Calculated properties

crystal & case & functional & remark & result \\
\hline
[1-10] Σ3 asymmetric tilt GB of face-centered cubic Ir, boundary plane (11 11 -1)/(115) & - & LAK + Landauer transport & the same calculation in r2SCAN missed its lab check; may include another fault beside the boundary & specific resistance 0.340 fΩ m²; average probability that an electron coming from the (11 11 -1) grain is reflected 39.9 %; average probability that an electron coming from the (115) grain is reflected 40.9 %; Landauer–Büttiker conductance per unit area 1.186 ×10¹⁵ S/m² \\
Σ37 (750)[001] symmetric tilt grain boundary in bcc Ta & - & PBEsol + Landauer transport & the same calculation in r2SCAN missed its lab check & specific resistance 0.512 fΩ m²; R̄ 47.6 %; Landauer–Büttiker conductance per unit area 0.9293 ×10¹⁵ S/m² \\
the fcc Cu(111) / 3 O atoms per nm² / fcc Cu(111) junction & listed from the bottom up, close-packed rows parallel, the two leads twinned & r²SCAN + Landauer transport & this method missed its lab check on sharp joins of pure metals; an idealized interface & specific resistance 0.345 fΩ m²; R̄ 27.8 %; Landauer–Büttiker conductance per unit area 0.8059 ×10¹⁵ S/m² \\
Si substituting for Mo at the asymmetric 60° grain boundary (-9 3 4)/(-5 -1 20) in C11b MoSi2 & lowest arrangement found, 6.63 antisite atoms per nm² & PBEsol + Landauer transport & the same calculation in r2SCAN missed its lab check on pure metals' clean boundaries; a lower structure may exist; sensitive to the cell, as the crystal has few channels & specific resistance 24.6 fΩ m²; average probability that an electron coming from the (-9 3 4) grain is reflected 75.5 %; average probability that an electron coming from the (-5 -1 20) grain is reflected 79.9 %; Landauer–Büttiker conductance per unit area 0.03155 ×10¹⁵ S/m² \\